CaPoO₃ (R3c, #161) was studied in DFT (r2SCAN), where its bulk modulus B0 equals 51 GPa.